[DFT (PBEsol)] wurtzite zinc polonide, ε_biax = +2% in the (0001) plane: strain energy Es = 6.289 meV atom⁻¹, mean biaxial stress (tension positive) = 1.585 GPa
[mBEEF] CoMoNb₆ [Pmmm]: density of states within about 0.2 eV of the Fermi energy = 0.749 states/eV per atom